CaBiO₃ (R3) by DFT-r2SCAN -> conduction-band density-of-states effective mass 15 m_0, Nc at room temperature 1.5e+21 cm⁻³, energy difference between the first and second conduction bands 2.07 eV, effective mass (holes) 2.6 m_0, m*_DOS,h 7.3 m_0, NV (300 K) 4.9e+20 cm⁻³
Y2RuO6 (P21/c) by DFT-r2SCAN -> Néel point 20 K, mean-field estimate of the ordering temperature 31 K, ΘCW -7.8 K, bandwidth of spin-wave excitations 10 meV, largest spin-wave velocity 4.3 km s⁻¹, smallest spin wave velocity 1.9 km s⁻¹
BaAg₂S₂ (Pnma) by r2SCAN shifted to the HSE06 gap -> zero-frequency electronic refractive index 2.62, optical dielectric constant 6.86, index of refraction at 589 nm 2.88, birefringence Δn at long wavelengths 0.109, birefringence at 589 nm 0.405, optical absorption edge at 1 μm⁻¹ (direct transitions only) 1.46 eV
AgBiCoF₆ (P3̄1c) by r2SCAN+U shifted to the HSE06 gap -> zero-frequency electronic refractive index 1.67, optical dielectric constant 2.79, index of refraction at 589 nm 1.70, birefringence Δn at long wavelengths 0.063, birefringence at 589 nm 0.065, Vd 36
LaMg₄Al₂ (Cmmm) by DFT-r2SCAN -> unscreened Drude ħω_p 4.66 eV, minimum unscreened plasma energy over polarizations 4.55 eV, lowest plasmon energy 11.92 eV, −Re(ε)/Im(ε) at a wavelength of 633 nm 0.54, fraction of incident sunlight absorbed by an opaque specimen 33 %, visible light transmittance of a 10 nm film 18 %
BaPt₅Au₇ (Imm2) by DFT-r2SCAN -> colour parameter L* 78, a* 2, CIE 1976 b* coordinate 5, CIE 1976 a,b chroma 6
Li₂BaSiSe₄ (I4̄2m) by r2SCAN+rVV10 -> Ba 5p electron count per atom (filled states) 6.0, occupied Ba 5p band center relative to the valence band maximum -12.29 eV, Si 3p electron count per atom (filled states) 2.3, Se 4p electron count per atom (filled states) 5.0, occupied Se 4p band center relative to the valence band maximum -1.92 eV
SrLaON (Pmma) by DFT-r2SCAN -> enthalpy of formation -2.16 eV per atom
SrSn₄(PO₄)₆ (R3̄) by DFT-r2SCAN -> 15 component of the elastic stiffness tensor in Voigt notation -0.9 GPa
SrCaV(PO₄)₂ (P1̄) by r2SCAN+U -> net magnetic moment μ 0.00 μB per atom
K2MoS4 (Pnma) by r2SCAN+rVV10 -> conduction-band density-of-states effective mass 1.1 m_0, Nc at room temperature 2.9e+19 cm⁻³, energy difference between the first and second conduction bands 0.18 eV, effective mass (holes) 1.5 m_0, m*_DOS,h 1.8 m_0, NV (300 K) 6e+19 cm⁻³
CeIrH₃ (Cmcm) by DFT-r2SCAN -> ε2^inter(3 eV) 9.6, ε2^inter(5 eV) 5.9